Simulation summary

formula	case	functional	remark	result
amorphous SiO2	one triplet O2 molecule, at one cell's bottleneck, in a ring of 9 Si and 9 O atoms, centred 2.25 Å from the nearest atom of the undisturbed glass, closest contact O to O 2.56 Å	r2SCAN+rVV10	not checked against measurements; a learned potential made the glass; the search can miss sites where the gas takes an electron or reacts	permeation barrier (highest point on the lowest-barrier path through the glass, relative to the free gas) 0.57 eV; migration barrier from the lowest-energy site to the highest saddle point on the most favorable path through the glass 0.87 eV; ZPE correction to the activation energy of permeation 0.05 eV
Si27C18O45H54 model of porous organosilicate glass (SiCOH) with two methyls for every three silicon atoms	one NH3 molecule, at one cell's bottleneck, centred 1.95 Å from the nearest atom of the undisturbed glass, closest contact H to H 2.35 Å	r2SCAN+rVV10	not checked against measurements; the glass is a bond-switching model; what the saddle joins is unconfirmed; one of the path's saddles is unconfirmed, so the barrier may be too low; a lower path may be missing	permeation barrier (highest point on the lowest-barrier path through the glass, relative to the free gas) -0.16 eV; migration barrier from the lowest-energy site to the highest saddle point on the most favorable path through the glass 0.22 eV; ZPE correction to the activation energy of permeation 0.04 eV
hybrid organosilica glass (SiCOH) with CH2 substituted for one in four bridging oxygens (simulation cell Si32C16O48H32)	one Ne atom, at one cell's bottleneck, in a ring of 8 Si, 2 C and 6 O atoms, centred 2.15 Å from the nearest atom of the undisturbed glass, closest contact Ne to H 2.24 Å	rev-vdW-DF2 on r2SCAN+rVV10 geometries	not checked against measurements; the glass is a bond-switching model	permeation barrier (highest point on the lowest-barrier path through the glass, relative to the free gas) 0.45 eV; migration barrier from the lowest-energy site to the highest saddle point on the most favorable path through the glass 0.53 eV
amorphous silicon oxycarbide with 9% C and no H (modelled as Si42C10O64)	one NH3 molecule, at one cell's bottleneck, in a ring of 9 Si, 2 C and 7 O atoms, centred 1.57 Å from the nearest atom of the undisturbed glass, closest contact H to O 1.70 Å	PBE0-D3(BJ) on r2SCAN+rVV10 geometries	not checked against measurements; the glass is a bond-switching model; for the intact gas, which may also react with the glass	permeation barrier (highest point on the lowest-barrier path through the glass, relative to the free gas) 1.68 eV; migration barrier from the lowest-energy site to the highest saddle point on the most favorable path through the glass 2.55 eV
SiO2 glass with six Si atoms per OH group (represented by Si36O75H6)	one H2 molecule, at one cell's bottleneck, in a ring of 9 Si and 9 O atoms, centred 1.75 Å from the nearest atom of the undisturbed glass, closest contact H to H 2.06 Å	r2SCAN on r2SCAN+rVV10 geometries	not checked against measurements; the glass is a bond-switching model	permeation barrier (highest point on the lowest-barrier path through the glass, relative to the free gas) 0.39 eV; migration barrier from the lowest-energy site to the highest saddle point on the most favorable path through the glass 0.45 eV
a-SiCN:H (39 at.% H, Si36N22C28H54)	one Ne atom, at one cell's bottleneck, in a ring of 13 Si, 10 C and 3 N atoms, centred 2 Å from the nearest atom of the undisturbed glass, closest contact Ne to H 2.12 Å	r2SCAN+rVV10	not checked against measurements; the glass is a bond-switching model	permeation barrier (highest point on the lowest-barrier path through the glass, relative to the free gas) 0.15 eV; migration barrier from the lowest-energy site to the highest saddle point on the most favorable path through the glass 0.29 eV; ZPE correction to the activation energy of permeation 0.02 eV
amorphous Si4O5N2	one Ne atom, at one cell's bottleneck, in a ring of 6 Si, 1 N and 5 O atoms, centred 2.07 Å from the nearest atom of the undisturbed glass, closest contact Ne to O 2.35 Å	PBE0-D3(BJ) on r2SCAN+rVV10 geometries	not checked against measurements; a learned potential made the glass	permeation barrier (highest point on the lowest-barrier path through the glass, relative to the free gas) 0.82 eV; migration barrier from the lowest-energy site to the highest saddle point on the most favorable path through the glass 0.91 eV
amorphous carbon-doped silicon oxide (SiCOH) with a methyl/Si molar ratio of unity (represented by Si22C22O33H66)	one H2 molecule, at one cell's bottleneck, centred 1.32 Å from the nearest atom of the undisturbed glass, closest contact H to H 2.02 Å	r2SCAN+rVV10	not checked against measurements; the glass is a bond-switching model	permeation barrier (highest point on the lowest-barrier path through the glass, relative to the free gas) 0.27 eV; migration barrier from the lowest-energy site to the highest saddle point on the most favorable path through the glass 0.34 eV; ZPE correction to the activation energy of permeation 0.08 eV
hydrogenated amorphous silicon nitride (SiN:H) with 20% H (modelled as Si44N62H26)	one H2 molecule, at one cell's bottleneck, in a ring of 6 Si and 6 N atoms, centred 1.23 Å from the nearest atom of the undisturbed glass, closest contact H to H 1.65 Å	r2SCAN on r2SCAN+rVV10 geometries	not checked against measurements; the glass is a bond-switching model	permeation barrier (highest point on the lowest-barrier path through the glass, relative to the free gas) 1.65 eV; migration barrier from the lowest-energy site to the highest saddle point on the most favorable path through the glass 1.72 eV
amorphous silicon oxyfluoride (SiOF) whose F atomic fraction is 7% (represented by Si36F8O68)	one Kr atom, at one cell's bottleneck, in a ring of 7 Si and 7 O atoms, centred 2.02 Å from the nearest atom of the undisturbed glass, closest contact Kr to O 2.79 Å	r2SCAN on r2SCAN+rVV10 geometries	not checked against measurements; the glass is a bond-switching model	permeation barrier (highest point on the lowest-barrier path through the glass, relative to the free gas) 1.50 eV; migration barrier from the lowest-energy site to the highest saddle point on the most favorable path through the glass 1.57 eV
a-C:H (36 at.% H, C96H54)	one Kr atom, at one cell's bottleneck, in a ring of 17 C atoms, centred 1.51 Å from the nearest atom of the undisturbed glass, closest contact Kr to H 2.21 Å	r2SCAN+rVV10	not checked against measurements; the glass is a bond-switching model	permeation barrier (highest point on the lowest-barrier path through the glass, relative to the free gas) 3.17 eV; migration barrier from the lowest-energy site to the highest saddle point on the most favorable path through the glass 3.06 eV; ZPE correction to the activation energy of permeation 0.02 eV
P-doped amorphous SiO2 (PSG) with eight Si atoms for every P atom (simulation cell Si32P4O74)	one Xe atom, at one cell's bottleneck, in a ring of 9 Si, 1 P and 10 O atoms, centred 2.21 Å from the nearest atom of the undisturbed glass, closest contact Xe to O 2.89 Å	r2SCAN on r2SCAN+rVV10 geometries	not checked against measurements; the glass is a bond-switching model	permeation barrier (highest point on the lowest-barrier path through the glass, relative to the free gas) 2.73 eV; migration barrier from the lowest-energy site to the highest saddle point on the most favorable path through the glass 2.03 eV
BPSG with an atomic ratio B:P:Si = 3:2:14 (modeled as Si28B6P4O75)	one Ar atom, at one cell's bottleneck, in a ring of 5 Si, 1 B, 1 P and 7 O atoms, centred 2.24 Å from the nearest atom of the undisturbed glass, closest contact Ar to B 2.65 Å	PBE0-D3(BJ) on r2SCAN+rVV10 geometries	not checked against measurements; the glass is a bond-switching model	permeation barrier (highest point on the lowest-barrier path through the glass, relative to the free gas) 1.00 eV; migration barrier from the lowest-energy site to the highest saddle point on the most favorable path through the glass 1.18 eV